r2SCAN+rVV10//rev-vdW-DF2 predicts that the Langmuir–Hinshelwood step cyclo[CCHCHCHCH](a) + O(a) → cyclo[CCCHCHCH](a) + OH(a) over Mo(110) (remark: the same calculation in rev-vdW-DF2 missed its lab check) has an activation energy Ea (reference: reactants adsorbed separately) of 1.21 eV.
optB88-vdW//rev-vdW-DF2 gives the surface step MoO2Cl2* + SiI3* → MoO2Cl* + SiClI3* on the silicon-terminated (112) face of tetragonal MoSi2 (remark: the same calculation in rev-vdW-DF2 missed its lab check; close to its periodic image, so may depend on the cell's size; only an estimate, as no saddle converged) an activation energy Ea (reference: reactants adsorbed separately) of 1.13 eV.
optB88-vdW//rev-vdW-DF2 gives Ti(N(CH3)2)2Cl2* + AlH(CH3)2* → Ti(N(CH3)2)2Cl* + AlH(CH3)2Cl* on the Al-terminated γ-TiAl(110) surface (remark: the same calculation in rev-vdW-DF2 missed its lab check; the saddle is only one stage's, and another may be higher; DFT didn't follow the whole path) an activation energy Ea (reference: reactants adsorbed separately) of 0.68 eV.
r2SCAN+rVV10//rev-vdW-DF2 gives the reaction Ti(N(CH3)2)2* + H* → Ti(N(CH3)2)* + HN(CH3)2* on Al-terminated Al3Ti(110) (remark: the same calculation in rev-vdW-DF2 missed its lab check; may include the slab's own magnetism; the saddle is only one stage's, and another may be higher; DFT didn't follow the whole path) an activation energy Ea (reference: reactants adsorbed separately) of 1.52 eV.
rev-vdW-DF2 gives H2* + O* → OH* + H* on the silicon-terminated (112) surface of tetragonal WSi2 (remark: this method missed its lab check; the surface itself rearranges) an activation energy Ea (reference: reactants adsorbed separately) of 0.72 eV.
rev-vdW-DF2 gives the conversion of adsorbed WOCl4 and adsorbed zinc into adsorbed WOCl3 and adsorbed ZnCl on W(110) (remark: this method missed its lab check; only an estimate, as no saddle converged) an activation energy Ea (reference: reactants adsorbed separately) of 0.00 eV.
r2SCAN+rVV10//rev-vdW-DF2 predicts that the reaction cyclo[CH(O)CH2CH2CHCHCH2CH2CH]* + O* → cyclo[CCH2CH2CH(O)CHCH2CH2CH]* + OH* on Rh(211) (remark: the same calculation in rev-vdW-DF2 missed its lab check; the slab's lower magnetic state isn't used) has an activation energy Ea (reference: reactants adsorbed separately) of 1.38 eV.
rev-vdW-DF2 predicts that the surface reaction BF_ads + H_ads → HF_ads + B_ads on Ir(111) (remark: this method missed its lab check; the saddle is only one stage's, and another may be higher; DFT didn't follow the whole path) has an activation energy Ea (reference: reactants adsorbed separately) of 2.23 eV.
r2SCAN+rVV10//rev-vdW-DF2 gives the reaction Ru(cymene)* + O* → Ru(cyclo[C(CH(CH2)(CH3))CHCHC(CH3)CHCH])* + OH* on Ru(10-15) (cymene: p-cymene) (remark: the same calculation in rev-vdW-DF2 missed its lab check) an activation energy Ea (reference: reactants adsorbed separately) of 1.62 eV.
r2SCAN+rVV10//rev-vdW-DF2 gives the reaction TiCpCl3* + Si* → TiCpCl2* + SiCl* on Si-terminated C54-TiSi2(111) (remark: the same calculation in rev-vdW-DF2 missed its lab check; the surface itself rearranges; the barrier may be too low, as DFT didn't follow the whole path; DFT didn't follow the whole path; the saddle is mainly another motion than the bond's breaking) an activation energy Ea (reference: reactants adsorbed separately) of 0.41 eV.
RPBE//rev-vdW-DF2 gives the step SiH4* + I* → SiH3* + HI* on Mo3Si(110) with Si termination an activation energy Ea (reference: reactants adsorbed separately) of 1.64 eV.
r2SCAN+rVV10//rev-vdW-DF2 gives NH* + O* → OH* + N* on the Si-terminated PtSi(011) surface (b < a < c) (remark: the same calculation in rev-vdW-DF2 missed its lab check; the surface itself rearranges; the barrier may be too low, as DFT didn't follow the whole path) an activation energy Ea (reference: reactants adsorbed separately) of 1.26 eV.
rev-vdW-DF2 gives the conversion of adsorbed CH2C(O)CHC(O)CHO and adsorbed oxygen into adsorbed CH2C(O)CHC(O)CO and adsorbed OH on Cu(111) (remark: this method missed its lab check) an activation energy Ea (reference: reactants adsorbed separately) of 0.88 eV.